Calculated properties

Hacac adsorbed on Ni/Si-terminated NiSi(111) (Hacac: acetylacetone (enol)) was studied in optB88-vdW//rev-vdW-DF2 (remark: the same calculation in rev-vdW-DF2 missed its lab check), where its E_ads (negative if bound) equals -1.74 eV and its formation energy referenced to gas-phase CH₄, H₂O and H₂ equals 3.49 eV.